Calculated properties

Task: estimate the r2SCAN+rVV10 result for SrYSb [I4/mmm].
Answer: zz component of the Sr electric-field-gradient tensor in its principal axis system -3.15 ×10²¹ V/m², quadrupole asymmetry parameter for strontium 0.00, unsigned quadrupole coupling constant (QCC) of Sr 23.3 MHz, highest nuclear quadrupole resonance frequency of strontium 3.88 MHz, zz component of the Y electric-field-gradient tensor in its principal axis system -5.14 ×10²¹ V/m² and quadrupole asymmetry parameter for yttrium 0.55

Q: What does DFT-r2SCAN give for VCo5Al4 [P4/mmm]?
A: The net magnetic moment μ is 0.0 μ_B/atom.

Task: estimate the DFT-r2SCAN result for Sc2CrAuC [P4/mmm].
Answer: absorption cross section per unit volume of a small sphere in water from 400 to 700 nm 18 μm²/μm³ and absorption cross section per unit volume of a small sphere in water from 700 to 1350 nm 7.4 μm²/μm³

Q: What does r2SCAN+U give for Ni2(SO4)3 [R-3]?
A: The elastic stiffness constant C11 is 86.5 GPa, the elastic stiffness constant C12 is 8.4 GPa, the elastic stiffness constant C13 is 25.4 GPa, the elastic stiffness constant C33 is 79.7 GPa, the elastic stiffness constant C44 is 42.1 GPa and the elastic stiffness constant C14 is -3.5 GPa.

Task: estimate the DFT-r2SCAN result for Ti4Ni3Ga [R-3m].
Answer: average Bader charge of Ti 1.24 e, average Bader charge of Ni -1.36 e and average Bader charge of Ga -0.86 e

Task: estimate the DFT-r2SCAN result for V2Ni2Rh [C2/m].
Answer: slope of ln(magnetic moment) vs. ln(volume) 2.43 and bulk modulus of elasticity 221 GPa

Q: What does r2SCAN+rVV10 give for Cs4PdAs2S8 [P-1]?
A: The enthalpy of formation is -0.9 eV/atom.

Q: What does DFT-r2SCAN give for beta-Ta [P-421m]?
A: The imaginary part of the dielectric constant due to interband transitions at 0.5 eV is 110, the imaginary part of the dielectric constant due to interband transitions at 0.75 eV is 95, the imaginary part of the dielectric constant due to interband transitions at 1 eV is 59, the imaginary part of the dielectric constant due to interband transitions at 1.25 eV is 44, the imaginary part of the dielectric constant due to interband transitions at 1.5 eV is 35 and the imaginary part of the dielectric constant due to interband transitions at 2 eV is 29.

Q: What does DFT-r2SCAN give for Sr2Au2Ge3 [Cmcm]?
A: The real part of the relative permittivity at 633 nm is 7.1 and the imaginary part of the relative permittivity at 633 nm is 18.

Q: What does DFT-r2SCAN give for Y2RuZn [P4/mmm]?
A: The average Bader volume per Y atom is 15.9 Å³, the average Bader volume per Ru atom is 27.4 Å³ and the average Bader volume per Zn atom is 25.6 Å³.

Task: estimate the r2SCAN+rVV10 result for La4InSbN [Cmcm].
Answer: net magnetic moment μ 0.1 μ_B/atom

Q: What does DFT-r2SCAN give for Zr5S8 [C2/m]?
A: The CIELAB lightness is 51, the a* is 3, the yellowness (b*) is -16 and the colour coordinate C* (CIELAB) is 16.

Task: estimate the DFT-HSE06 result for Au2BiSb3 [R-3].
Answer: computed bandgap energy 0.0 eV

Task: estimate the DFT-r2SCAN result for LiYbW2O8 [P2/c].
Answer: valence-band hole effective mass at an angle of 8° to the reciprocal axis c* 24 mₑ and hole effective mass along the b axis 25 mₑ

Q: What does DFT-r2SCAN give for La2Y3Ir2 [C2/m]?
A: The worst-axis ρ0λ is 24.2 ×10⁻¹⁶ Ω m² and the transport spin polarization Pt is 0.0 %.

Task: estimate the DFT-r2SCAN result for CoRuP [Pnma].
Answer: dNN(Co–P) 2.19 Å and dNN(Ru–P) 2.31 Å

Q: What does DFT-r2SCAN give for Mn3RhIr12 [P4/mmm]?
A: The computed E_gap with SO coupling is 0.00 eV.

Task: estimate the DFT-r2SCAN result for ordered CaRh2In0.5Ga1.5 [P-4m2].
Answer: density of states at the Fermi energy 0.35 per eV per atom

Q: What does DFT-r2SCAN give for Ca2Ni3PtGe4 [P-4m2]?
A: The zz component of the Ca electric-field-gradient tensor in its principal axis system is 0.67 ×10²¹ V/m², the quadrupole asymmetry parameter for calcium is 0.18, the unsigned quadrupole coupling constant (QCC) of Ca is 0.665 MHz and the highest nuclear quadrupole resonance frequency of calcium is 0.142 MHz.

Task: estimate the r2SCAN+rVV10 result for C8H16N6S2 [C2/c].
Answer: enthalpy of formation -0.1 eV/atom

Task: estimate the DFT-r2SCAN result for YCuAl2 [R-3m].
Answer: elastic stiffness constant C11 169 GPa, elastic stiffness constant C12 54.7 GPa, elastic stiffness constant C13 55.9 GPa, elastic stiffness constant C33 188 GPa, elastic stiffness constant C44 65.7 GPa and elastic stiffness constant C14 -8.9 GPa

Q: What does DFT-r2SCAN give for V15Ru [Pm-3m]?
A: The volume per atom is 13 Å3/atom.

Q: What does DFT-r2SCAN give for NaPdAuO4 [Imma]?
A: The conduction-band effective mass is 5.80 mₑ.

Task: estimate the DFT-r2SCAN result for Au6Ga2Sn [C2/m].
Answer: ħω_p (intraband, unscreened) 6.83 eV, lowest of the three principal unscreened plasma energies 5.42 eV, lowest plasmon frequency 10.29 eV, plasmonic figure of merit −ε′/ε″ at 633 nm 1.0, solar energy absorption of an opaque layer 23 % and daylight transmission at 10 nm thickness 25 %

Task: estimate the DFT-r2SCAN result for Sc6SiAs2S3 [C2/m].
Answer: imaginary part of the dielectric constant due to interband transitions at 0.5 eV 3.0, imaginary part of the dielectric constant due to interband transitions at 0.75 eV 3.2, imaginary part of the dielectric constant due to interband transitions at 1 eV 4.5, imaginary part of the dielectric constant due to interband transitions at 1.25 eV 5.8, imaginary part of the dielectric constant due to interband transitions at 1.5 eV 7.0 and imaginary part of the dielectric constant due to interband transitions at 2 eV 10

Task: estimate the DFT-r2SCAN result for La2Pd4AgAs3 [P-4m2].
Answer: per-atom electron population of the occupied Ag(4d) states 9.8, EF-referenced center of mass of the occupied Ag 4d partial DOS -5.00 eV, per-atom electron population of the occupied As(4s) states 1.6, EF-referenced center of mass of the occupied As 4s partial DOS -11.59 eV, per-atom electron population of the occupied As(4p) states 3.7 and EF-referenced center of mass of the occupied As 4p partial DOS -3.66 eV

Task: estimate the DFT-r2SCAN result for V4C2SbAs [P-6m2].
Answer: zz component of the C electric-field-gradient tensor in its principal axis system 0.29 ×10²¹ V/m², quadrupole asymmetry parameter for carbon 0.00, zz component of the Sb electric-field-gradient tensor in its principal axis system -25.6 ×10²¹ V/m², quadrupole asymmetry parameter for antimony 0.00, unsigned quadrupole coupling constant (QCC) of Sb 337 MHz and highest nuclear quadrupole resonance frequency of antimony 101 MHz

Task: estimate the r2SCAN+rVV10 result for Rb2HfBr4F2 [C2/m].
Answer: per-atom electron population of the occupied F(2p) states 5.6 and mean energy of the filled fluorine 2p states measured from the valence band edge -3.73 eV

Task: estimate the r2SCAN+rVV10 result for Na3Sn2TaSe6 [C2/m].
Answer: a-axis hole effective mass 0.091 mₑ, hole effective mass along the b axis 0.14 mₑ and hole effective mass perpendicular to the ab plane 2.1 mₑ

Q: What does r2SCAN+rVV10 give for MnPdTe4 [P2/m]?
A: The enthalpy of formation is -0.4 eV/atom.

Task: estimate the r2SCAN+rVV10 result for GaSn2Bi [R3m].
Answer: worst-axis ρ0λ 14.3 ×10⁻¹⁶ Ω m²

Q: What does DFT-r2SCAN give for AuBe12 [I4/mmm]?
A: The imaginary part of the dielectric constant due to interband transitions at 0.5 eV is 55, the imaginary part of the dielectric constant due to interband transitions at 0.75 eV is 31, the imaginary part of the dielectric constant due to interband transitions at 1 eV is 25, the imaginary part of the dielectric constant due to interband transitions at 1.25 eV is 20, the imaginary part of the dielectric constant due to interband transitions at 1.5 eV is 18 and the imaginary part of the dielectric constant due to interband transitions at 2 eV is 15.